Simulation summary

r2SCAN+rVV10 predicts that SiH₂Cl₂ adsorbed on the clean Pt(111) surface (coverage 0.94 per nm², reacted: split into SiCl2 (on Pt) and 2 × H (on Pt), 2 Si-H bonds opened) has a shortest bond length between an Si atom of the adsorbate and an Pt atom of the surface of 2.28 Å and a shortest bond length between an H atom of the adsorbate and an Pt atom of the surface of 1.83 Å.